{"compound": "CaLa4O2N3", "space_group": "R-3m", "method": "r2SCAN+rVV10", "mass density [g/cm³]": 6.43, "energy relative to the most stable decomposition products [meV per atom]": 36, "cohesion energy [eV per atom]": 6.17, "D(EF) [per eV per atom]": 0.16}
{"compound": "Na3CuNb2Sb2O12", "space_group": "P-1", "method": "r²SCAN", "rigidity modulus [GPa]": 38, "elastic modulus (E) [GPa]": 100}